First-principles data

We ran rev-vdW-DF2//r2SCAN+rVV10 on the removal of one surface atom as SiI(g) on initially clean Si(111)-(2×2) adatom–rest-atom surface after adsorption of 2.6 I atoms per nm² (1.53 nm² cell) (remark: not checked against measurements; a rebuilt layer, which a real surface needn't reach; an upper bound) and found that its removal energy of the most easily removed site found, with surface species providing any ligands is 4.63 eV.
We ran RPBE//r2SCAN+rVV10 on the removal of one surface atom as WO2Br2(g) on pristine monoclinic WO<sub>3</sub>(001) slab after adding 5.5 HBr per nm² as adsorbate (1.08 nm² cell) (remark: not checked against measurements; an upper bound) and found that its removal energy of the most easily removed site found, with surface species providing any ligands is 1.05 eV.
When the removal of one surface atom as LaF3(g) on F-bearing fluorinated hexagonal La<sub>2</sub>O<sub>3</sub>(0001), restructured, after 5.0 HF/nm² have adsorbed (1.20 nm² cell) is calculated with RPBE//r2SCAN+rVV10 (remark: not checked against measurements; a rebuilt layer, which a real surface needn't reach; an upper bound), the removal energy of the most easily removed site found, with surface species providing any ligands is 2.38 eV.
We ran HSE06//r2SCAN+rVV10 on the removal of one surface atom as AlBr3(g) on bromine-modified α-Al<sub>2</sub>O<sub>3</sub>(1-102) (4.1 O/nm² of the bare surface replaced, each by 2 Br) (1.22 nm² cell) (remark: not checked against measurements; a rebuilt layer, which a real surface needn't reach; an upper bound) and found that its removal energy of the most easily removed site found, with surface species providing any ligands is 2.00 eV.
We ran RPBE//r2SCAN+rVV10 on the removal of one surface atom as H2O(g) on restructured low-cristobalite SiO<sub>2</sub>(101) carrying NH<sub>2</sub>, after uptake of 1.2 HF nm⁻² (1.63 nm² cell) (remark: not checked against measurements; an upper bound; the surface is metastable, as it has a lower form) and found that its removal energy of the most easily removed site found, with surface species providing any ligands is 3.64 eV.
We ran RPBE//r2SCAN+rVV10 on the removal of one surface atom as Ru(g) on Br/Ru(10-10) with 1.1 Br atoms nm⁻² adsorbed on the originally clean surface (0.92 nm² cell) (remark: not checked against measurements; an upper bound; its electronic state is in doubt; r2SCAN+rVV10's magnetism here may be an artefact) and found that its removal energy of the most easily removed site found, with surface species providing any ligands is 7.12 eV.
We ran rev-vdW-DF2//r2SCAN+rVV10 on the removal of one surface atom as CuCl(g) on initially bare Cu<sub>2</sub>O(111) with 2.4 O per nm² removed and 2 Cl put in place of each (1.24 nm² cell) (remark: not checked against measurements; a rebuilt layer, which a real surface needn't reach; an upper bound; its electronic state is in doubt) and found that its removal energy of the most easily removed site found, with surface species providing any ligands is 2.56 eV.
We ran rev-vdW-DF2//r2SCAN+rVV10 on the removal of one surface atom as RhO2(g) on O/Rh(111) with 12.1 O atoms nm⁻² adsorbed on the originally clean surface (0.75 nm² cell) (remark: not checked against measurements; a rebuilt layer, which a real surface needn't reach; an upper bound; r2SCAN+rVV10's magnetism here may be an artefact) and found that its removal energy of the most easily removed site found, with surface species providing any ligands is 5.53 eV.